Computed values

At the r2SCAN+rVV10 level, BiKTe2 (R-3m, #166) shows a 1D u_rms(K) at 0 K of 0.066 Å, a 1D u_rms(Bi) at 0 K of 0.039 Å and a 1D u_rms(Te) at 0 K of 0.042 Å. At the r2SCAN level, CaC2-III (C2/m) shows a 1D u_rms(Ca) at 0 K of 0.052 Å and a 1D u_rms(C) at 0 K of 0.073 Å. According to r2SCAN+U, TiIn2MnO6 (R3, #146) has a 1D u_rms(Mn) at 0 K of 0.043 Å, a 1D u_rms(In) at 0 K of 0.033 Å, a 1D u_rms(Ti) at 0 K of 0.039 Å and a 1D u_rms(O) at 0 K of 0.055 Å. At the r2SCAN level, NaTi2(PO4)3 (R-3c) shows a 1D u_rms(Na) at 0 K of 0.074 Å, a 1D u_rms(Ti) at 0 K of 0.039 Å, a 1D u_rms(P) at 0 K of 0.039 Å and a 1D u_rms(O) at 0 K of 0.061 Å. According to r2SCAN, Cm6HfO12 (R-3, #148) has a Cm RMS displacement per Cartesian direction at 0 K of 0.027 Å, a 1D u_rms(Hf) at 0 K of 0.028 Å and a 1D u_rms(O) at 0 K of 0.058 Å. At the r2SCAN level, RuBiO4 (C2/c, #15) shows a 1D u_rms(Bi) at 0 K of 0.032 Å, a 1D u_rms(Ru) at 0 K of 0.030 Å and a 1D u_rms(O) at 0 K of 0.057 Å. According to r2SCAN+rVV10, Sr2TeI2 (P-3m1, #164) has a 1D u_rms(Sr) at 0 K of 0.048 Å, a 1D u_rms(Te) at 0 K of 0.043 Å and a 1D u_rms(I) at 0 K of 0.048 Å. At the r2SCAN+rVV10 level, CuLaBaTe2Se (Cmcm, #63) shows a 1D u_rms(Ba) at 0 K of 0.042 Å, a 1D u_rms(La) at 0 K of 0.037 Å, a 1D u_rms(Cu) at 0 K of 0.062 Å, a 1D u_rms(Te) at 0 K of 0.040 Å and a 1D u_rms(Se) at 0 K of 0.044 Å. At the r2SCAN level, CaAgAs (Pnma) shows a 1D u_rms(Ca) at 0 K of 0.051 Å, a 1D u_rms(Ag) at 0 K of 0.047 Å and a 1D u_rms(As) at 0 K of 0.042 Å. At the r2SCAN+U level, BaNi(SO4)2 (C2/m) shows a 1D u_rms(Ba) at 0 K of 0.041 Å, a 1D u_rms(Ni) at 0 K of 0.042 Å, a 1D u_rms(S) at 0 K of 0.042 Å and a 1D u_rms(O) at 0 K of 0.063 Å. At the r2SCAN level, ZnBe2Se3 (Cc) shows a 1D u_rms(Zn) at 0 K of 0.046 Å, a 1D u_rms(Be) at 0 K of 0.068 Å and a 1D u_rms(Se) at 0 K of 0.039 Å. At the r2SCAN level, SrMg2WN4 (Pmn21) shows a 1D u_rms(Sr) at 0 K of 0.041 Å, a 1D u_rms(Mg) at 0 K of 0.051 Å, a 1D u_rms(W) at 0 K of 0.027 Å and a 1D u_rms(N) at 0 K of 0.055 Å. According to r2SCAN, CaBa2F8 (Cm, #8) has a 1D u_rms(Ba) at 0 K of 0.039 Å, a 1D u_rms(Ca) at 0 K of 0.052 Å and a 1D u_rms(F) at 0 K of 0.071 Å. At the r2SCAN level, Rb2GeSi3O9 (P63/m, #176) shows a 1D u_rms(Rb) at 0 K of 0.048 Å, a 1D u_rms(Ge) at 0 K of 0.033 Å, a 1D u_rms(Si) at 0 K of 0.040 Å and a 1D u_rms(O) at 0 K of 0.057 Å. According to r2SCAN, Tb2CuS2O14Te2 (P-1, #2) has a 1D u_rms(Tb) at 0 K of 0.032 Å, a 1D u_rms(Cu) at 0 K of 0.041 Å, a 1D u_rms(Te) at 0 K of 0.034 Å, a 1D u_rms(S) at 0 K of 0.042 Å and a 1D u_rms(O) at 0 K of 0.061 Å. At the r2SCAN level, ZnTeO4 (P2/c, #13) shows a 1D u_rms(Zn) at 0 K of 0.043 Å, a 1D u_rms(Te) at 0 K of 0.028 Å and a 1D u_rms(O) at 0 K of 0.054 Å. At the r2SCAN+rVV10 level, tin disulfide (R-3m, #166) shows a 1D u_rms(Sn) at 0 K of 0.039 Å and a 1D u_rms(S) at 0 K of 0.052 Å. At the r2SCAN level, magnesium imide (P6/m, #175) shows a 1D u_rms(Mg) at 0 K of 0.056 Å, a 1D u_rms(N) at 0 K of 0.060 Å and a 1D u_rms(H) at 0 K of 0.159 Å. According to r2SCAN+U, cubic Mn7SrO12 has a 1D u_rms(Sr) at 0 K of 0.037 Å, a 1D u_rms(Mn) at 0 K of 0.039 Å and a 1D u_rms(O) at 0 K of 0.056 Å. At the r2SCAN+rVV10 level, ZnBa2Si2S7 (C2/c, #15) shows a 1D u_rms(Ba) at 0 K of 0.042 Å, a 1D u_rms(Zn) at 0 K of 0.048 Å, a 1D u_rms(Si) at 0 K of 0.049 Å and a 1D u_rms(S) at 0 K of 0.055 Å. At the r2SCAN level, WDyB4 (Pbam, #55) shows a 1D u_rms(Dy) at 0 K of 0.028 Å, a 1D u_rms(W) at 0 K of 0.024 Å and a 1D u_rms(B) at 0 K of 0.052 Å. At the r2SCAN level, RuLaBa2O6 (R-3, #148) shows a 1D u_rms(Ba) at 0 K of 0.040 Å, a 1D u_rms(La) at 0 K of 0.032 Å, a 1D u_rms(Ru) at 0 K of 0.030 Å and a 1D u_rms(O) at 0 K of 0.066 Å. According to r2SCAN, tetragonal WSi2 (I4/mmm) has a 1D u_rms(W) at 0 K of 0.024 Å and a 1D u_rms(Si) at 0 K of 0.044 Å. According to r2SCAN+rVV10, KAs4O6Br (P6/mmm, #191) has a 1D u_rms(K) at 0 K of 0.072 Å, a 1D u_rms(As) at 0 K of 0.042 Å, a 1D u_rms(O) at 0 K of 0.064 Å and a 1D u_rms(Br) at 0 K of 0.059 Å.